First-principles data

Within r²SCAN+rVV10, the Li-Pm-Tl compound Li₂PmTl (Fm-3m, cubic) is found to have a formation energy from the elements of -0.34 eV atom⁻¹. Within r2SCAN, the Y-Mn-Ni compound YMn₃Ni₂ (P6/mmm, hexagonal) (remark: the magnetic order is undecided) is found to have a net magnetic moment μ of 0.55 μ_B/atom. RbFeO2 (Pna21) (transition: Néel) was studied in r²SCAN+U fit to orders, Monte Carlo, where its Néel temperature from energy mapping equals 821 K. The (110) face of yttrium cadmium sulfide (Y₂CdS₄) (I-4m2, tetragonal) was studied in r²SCAN+rVV10, where its surface energy γ equals 0.91 J/m^2. Within r2SCAN, strontium yttrium titanium oxide (Sr₃YTiO₆) (R-3c, rhombohedral) is found to have a max. atomic moment of 0.51 μ_B, a spontaneous magnetization of 0.00 T and an energy advantage of parallel spin alignment over the best alternative arrangement of -70 meV per magnetic atom. LaNbSn2 (Pmma) was studied in r2SCAN, where its mean atomic volume equals 27.3 Å³/atom. Experiment gives SnO2 (P42/mnm) an ionisation energy of 8.6 eV. The (110) face of cassiterite (SnO₂) was studied in r2SCAN, where its valence band maximum below the vacuum level equals 7.68 eV. Within HSE06, YBe[BO₃(OH)](OH) (P2₁, monoclinic) is found to have a calculated electronic band gap of 6.70 eV. Within r²SCAN+rVV10, CuFeSeS (I2₁2₁2₁, orthorhombic) is found to have a formation energy from the elements of -0.43 eV atom⁻¹. Within r²SCANh, yttrium cobalt hafnium nitride (YCoHfN₃) (C2/m, monoclinic) is found to have a calculated electronic band gap of 0.62 eV. Within r2SCAN, lithium strontium indium germanide (Li₄SrIn₄Ge₄) (P-3m1, trigonal) is found to have a net magnetic moment μ of 0.00 μ_B/atom. zirconium zinc nitride (Zr₂ZnN) (Cmcm, orthorhombic) was studied in r2SCAN, where its modulus of elasticity in shear equals 93 GPa and its Young's modulus equals 232 GPa. The (11-2) face of Cs₂Hg(TeO₃)₂ (C2/m, monoclinic) was studied in r2SCAN, where its valence band maximum below the vacuum level equals 5.56 eV. the Mg-Mn-Pd compound MgMn₂Pd₃ (C2/m, monoclinic) was studied in r2SCAN, where its mean atomic volume equals 15.1 Å³/atom. copper palladium oxide (CuPdO₂) (I4₁/amd, tetragonal) was studied in r²SCAN+U, where its theoretical density equals 7.18 g cm⁻³. Within r2SCAN, calcium gold bismuth fluoride (CaAu₃BiF₂) (P4mm, tetragonal) is found to have a formation energy from the elements of -1.74 eV atom⁻¹. Within r2SCAN, Cs3Ag3Bi2 (C2/m) is found to have a formation energy from the elements of -0.31 eV atom⁻¹. As measured, CrSi2 (P6222) has a density of 4910 kg/m³ (C40). Within r2SCAN, hexagonal CrSi₂ is found to have a theoretical density of 5.17 g cm⁻³, an E_compound − E_competing phases of 21 meV/atom and an energy of cohesion of 4.52 eV atom⁻¹. Within r²SCAN+rVV10, yttrium nickel sulfide (Y₂Ni₂S₅) (P3, trigonal) is found to have a net magnetic moment μ of 0.00 μ_B/atom. GeIrF₈ (P-1, triclinic) was studied in r²SCAN+rVV10, where its max. atomic moment equals 0.44 μ_B and its spontaneous magnetization equals 0.00 T. ScAlB₂O₆ (C2/c, monoclinic) was studied in r2SCAN, where its r2SCAN-calculated ε_inf equals 3.54. Within r2SCAN, the (211) face of Ir-Fe-Ga compound Ir₂FeGa (Fm-3m, cubic) is found to have a surface energy γ of 2.17 J/m^2. Within r²SCAN+U, CoMnO₂(BO₃) (P-1, triclinic) is found to have a formation energy from the elements of -1.84 eV atom⁻¹. the Fe-Co-Ga compound FeCoGa₂ (P4/mmm, tetragonal) was studied in r2SCAN, where its bulk modulus B_0 equals 161 GPa. zinc tin antimonide (ZnSnSb₂) (R3m, rhombohedral) (temperature: 300) was studied in a constant relaxation time in r²SCAN with spin-orbit coupling, where its intrinsic (undoped) thermoelectric power at 300 K equals -13 uV/K. Within r2SCAN, the U-Co-Ga-Al compound U₄Co₄GaAl (Pmmm, orthorhombic) is found to have a modulus of elasticity in shear of 33 GPa and a Young's modulus of 92 GPa. Within the learned potential PET-MAD, at its own relaxed structure and not DFT's, niobium copper gold arsenide (NbCuAu₄As₂) (C2/m, monoclinic) is found to have a V_0 (MLIP-relaxed structure) of 17.78 Å³/atom, an E_f (MLIP energies, MLIP-relaxed geometries) of -0.087 eV atom⁻¹ and a MLIP energy above competing phases (MLIP-relaxed structures) of 156 meV/atom. Ti2Ni3As4 (P-6m2) was studied in r²SCAN+rVV10, where its theoretical density equals 7.06 g cm⁻³, its E_compound − E_competing phases equals 104 meV/atom, its energy of cohesion equals 4.67 eV atom⁻¹ and its total density of states (TDOS) at E_F equals 0.56 per eV per atom. Within r2SCAN, Ta₄V₁₂Cr₃MnB₁₆ (I4/m, tetragonal) is found to have a mean atomic volume of 10.0 Å³/atom. Within r2SCAN, Mo3Al4B2 (Cmmm) (remark: the magnetic order is undecided) is found to have a max. atomic moment of 0.38 μ_B, a spontaneous magnetization of 0.06 T, an absolute DOS spin polarization at E_F of 9 % and an energy advantage of parallel spin alignment over the best alternative arrangement of 0.0 meV per magnetic atom. tungsten aluminum arsenide (WAl₂As₄) (P1, triclinic) was studied in r²SCAN+rVV10, where its theoretical density equals 6.23 g cm⁻³, its E_compound − E_competing phases equals 105 meV/atom, its energy of cohesion equals 4.30 eV atom⁻¹ and its total density of states (TDOS) at E_F equals 0.14 per eV per atom. barium strontium copper sulfide (BaSrCu₂S₃) (R3m, rhombohedral) was studied in r2SCAN, where its net magnetic moment μ equals 0.00 μ_B/atom.